Q: What does MACE-MPA-0 (machine-learned potential) give for MnCuRbN2 (P-4m2)?
A: The stiffness matrix element C11 is 114.2 GPa, the stiffness matrix element C12 is 20.48 GPa, the stiffness matrix element C13 is 16.28 GPa, the stiffness matrix element C33 is 88.23 GPa and the stiffness matrix element C44 is -21.65 GPa.

Q: What does PBE give for AlZn3Pt3Ge (Amm2) (fixed Pt3Zn3AlSn cell)?
A: The mean distance to the closest neighbouring atom is 2.617 angstrom and the ⟨d⟩ from the Ge site to its 10 NNs is 2.789 angstrom.

Task: estimate the PBEsol result for Sn4WTi (Fdd2) ((001) plane strained biaxially by +1.5%).
Answer: atomic volume 21.2 Å3/atom

Task: estimate the PBEsol result for SrBaLi2Br6 (P4/mmm).
Answer: hole effective mass m_h* harmonically averaged over directions 0.723 m0